First-principles data

Within r2SCAN meta-GGA, C trapped at a vacancy of Ru in RuTi (Pm-3m) (C next to 1 Ru and 4 Ti) is found to have a ħω_min of the three C normal modes (frozen host) of 64 meV, a C LVM energy (middle of 3 modes, fixed host) of 76 meV and a highest of the three localised-mode energies of carbon (frozen host) of 76 meV.
Within r2SCAN meta-GGA, C migration by the interstitial mechanism in TaN (P-62m) (at rest C takes a site of N and pushes that atom out, at the highest saddle for diffusion in three dimensions, C next to 1 N) is found to have a vibrational quantum of C for the lower of two modes orthogonal to the reaction coordinate (rigid host) of 100 meV and a vibrational quantum of C for the higher of two modes orthogonal to the reaction coordinate (rigid host) of 121 meV.
Within r2SCAN meta-GGA, one C atom captured by the V monovacancy in trigonal divanadium nitride (V₂N) (P-31m, no. 162) (6 V neighboring C, with off-lattice displacement of host N) is found to have a ħω_min of the three C normal modes (frozen host) of 82 meV, a C LVM energy (middle of 3 modes, fixed host) of 84 meV and a highest of the three localised-mode energies of carbon (frozen host) of 86 meV.